Pt2Pd3Ni3 in Pmmm
functional: HSE06
D(E) averaged from about 0.2 eV below to about 0.2 eV above EF: 0.441 states/eV per atom
spin polarization ratio near the Fermi energy: -47.99 %
largest on-site spin moment: 1.375 Bohr magnetons